* BaSiO3 (barium metasilicate) in R-3m, #166: r2SCAN meta-GGA (remark: without LO-TO splitting) ω_max(Γ) 802 1/cm
* Ga3LaCaO7 in Cmm2, #35: r2SCAN meta-GGA (remark: without LO-TO splitting) ω_max(Γ) 798 1/cm
* ZrSrTeO6 in P312, #149: r2SCAN meta-GGA (remark: without LO-TO splitting) ω_max(Γ) 688 1/cm
* Ba3AsP2 in P-62m, #189: r2SCAN+rVV10 (remark: without LO-TO splitting) ω_max(Γ) 362 1/cm